Crystal	Symmetry	System	Theory	Remark	Result
tetragonal tungsten bronze K2LaNb5O15	P4/mbm	ε_biax = -1.2% in the (001) plane	AM05	-	directional harmonic mean hole mass ⟨1/mh*⟩⁻¹ 2.348 m_0
diantimony trisulfide	R-3c	at 1 gigapascals	DFT-LDA	-	directional harmonic mean hole mass ⟨1/mh*⟩⁻¹ 0.752 m_0
GaInSSe	P63mc	-	r²SCAN+D3(BJ)	-	directional harmonic mean hole mass ⟨1/mh*⟩⁻¹ 0.358 m_0
scheelite-type potassium tetraoxotechnetate(VII)	-	ε_biax = +1.6% in the (001) plane	GGA-PBEsol	doubtful	directional harmonic mean hole mass ⟨1/mh*⟩⁻¹ 5.396 m_0
GdAsO4	I41/a	-	GGA-PBEsol	-	directional harmonic mean hole mass ⟨1/mh*⟩⁻¹ 1.891 m_0; max. atomic spin moment ms 6.827 Bohr magnetons
carbonyl sulphide	R3m	ε_biax = +2% in the (10-10) plane	r²SCAN+D3(BJ)	doubtful	directional harmonic mean hole mass ⟨1/mh*⟩⁻¹ 3.615 m_0
AlGa2O6Sc	C2/m	at the lattice parameters of Lu2ScAlO6	GGA-PBEsol	-	directional harmonic mean hole mass ⟨1/mh*⟩⁻¹ 0.837 m_0
CsCaP	P4/nmm	-	GGA-PBEsol	-	directional harmonic mean hole mass ⟨1/mh*⟩⁻¹ 1.020 m_0; arithmetic mean of the Voigt and Reuss shear moduli 12.65 GPa; aggregate Young's modulus Y (VRH) 32.30 GPa; C11 50.15 GPa; C12 8.28 GPa